DFT results

a shorted capacitor of wurtzite Al0.67Sc0.33N (0001) between Pt(111) electrodes, 8 cation planes thick, ordered alloy with zigzag chains of the rarer cation, fcc Pt strained to fit the film, abrupt single-domain model, polarized from bottom to top, with one N vacancy in the layer of cation plane 6 from the bottom, one per 55 Å², neutral cell, planes counted from the interface that the polarization points away from / r2SCAN+rVV10 (remark: not checked against measurements) / out-of-plane polar displacement of cations relative to anions in cation layer 1: 0.41 Å / out-of-plane polar displacement of cations relative to anions in cation layer 2: 0.47 Å / out-of-plane polar displacement of cations relative to anions in cation layer 3: 0.47 Å / out-of-plane polar displacement of cations relative to anions in cation layer 4: 0.47 Å / out-of-plane polar displacement of cations relative to anions in cation layer 5: 0.46 Å / out-of-plane polar displacement of cations relative to anions in cation layer 6: 0.53 Å